DFT results

| crystal | space group | case | theory | cleavage energy Ecl [J m-2] |
|---|---|---|---|---|
| SnPbI6 | R3 | atomically thin sheet, layer count 1 | rev-vdW-DF2 | 0.23 |
| ordered SnS1.5Se0.5 | Pmc21 | atomically thin sheet, layer count 1 | MACE-MPA-0+D3(BJ) (machine-learned potential) | 0.37 |
| graphite (C) | P63/mmc | atomically thin sheet, 2-layer slab | r2SCAN+rVV10 | 0.41 |
| monoclinic GaTe | C2/m | atomically thin sheet, 2-layer slab | SevenNet-0+D3(BJ) (machine-learned potential) | 0.32 |